Crystal; Symmetry; Case; Functional; γ_surf [J/m²]
La₁₅Al₁₅HfSnO₄₈; R3; (112̄0) surface; r²SCAN; 1.5